{"formula": "wurtzite ZnO", "sg": "P63mc", "case": "neutral Zn interstitial, 36-atom cell, Zn-rich", "xc": "DFT (PBEsol)", "defect formation energy [eV]": 3.43}
{"formula": "1T-TiS2", "sg": "P-3m1", "case": "neutral Ti interstitial, under +3% of biaxial strain in the (0001) plane, 27-atom cell, S-rich", "xc": "DFT-LDA", "remark": "doubtful: it includes the strain energy of another functional's geometry", "defect formation energy [eV]": 0.89}
{"formula": "cadmium zinc sulfide (CdZn₅S₆)", "sg": "P3m1, #156", "case": "neutral S vacancy (V_S) (site 6 of 6), 36-atom supercell, referenced to the pure elements", "xc": "PET-OMat-S+D3(BJ) (machine-learned potential)", "defect formation energy [eV]": 3.98}
{"formula": "intermetallic CaHfIrZn", "sg": "F4̄3m, #216", "case": "neutral antisite Ir on the Zn sublattice (Ir_Zn), 32-atom supercell, referenced to the pure elements", "xc": "DFT-LDA", "remark": "doubtful: it includes the strain energy of another functional's geometry", "defect formation energy [eV]": -1.07}
{"formula": "titanium niobium nitride (TiNbN₂)", "sg": "P6̄m2, #187", "case": "neutral Ti vacancy (V_Ti), 36-atom supercell, referenced to the pure elements", "xc": "MACE-MPA-0 (machine-learned potential)", "defect formation energy [eV]": 3.31}
{"formula": "Bi₂O₂Se", "sg": "I4/mmm, #139", "case": "neutral antisite Bi on the Se sublattice (Bi_Se), 25-atom supercell, referenced to the pure elements", "xc": "MACE-MPA-0 (machine-learned potential)", "defect formation energy [eV]": 1.88}
{"formula": "2H-Se₂W", "sg": "P6₃/mmc, #194", "case": "neutral antisite W on the Se sublattice (W_Se), Se-rich environment, 24 atoms per supercell", "xc": "PET-OMat-S (machine-learned potential)", "remark": "doubtful: it includes the strain energy of another functional's geometry", "defect formation energy [eV]": 6.86}
{"formula": "Si4C3Ge", "sg": "Amm2", "case": "neutral C interstitial, 48-atom cell, from the pure elements", "xc": "DFT (PBEsol)", "defect formation energy [eV]": 1.83}
{"formula": "rhombohedral GeTe", "case": "neutral native Ge interstitial (Geᵢ), Te-rich chemical potentials, 32 atoms per supercell, biaxial ε_∥ = -1.6% in (0001)", "xc": "PW91", "remark": "doubtful: it includes the strain energy of another functional's geometry", "defect formation energy [eV]": 3.33}
{"formula": "cubic BaO₃Zr", "case": "neutral Ba vacancy (V_Ba), 40-atom supercell, referenced to the pure elements", "xc": "DFT (PBEsol)", "defect formation energy [eV]": 8.70}
{"formula": "BaSrNb2O6", "sg": "P4/mmm", "case": "neutral O vacancy (site 3 of 3), 30-atom cell, from the pure elements", "xc": "DFT (PBEsol)", "defect formation energy [eV]": 6.34}
{"formula": "intermetallic Na₆TlBi", "sg": "R3̄m, #166", "case": "neutral Tl vacancy (V_Tl), 32-atom supercell, referenced to the pure elements", "xc": "DFT (PBEsol)", "defect formation energy [eV]": 0.52}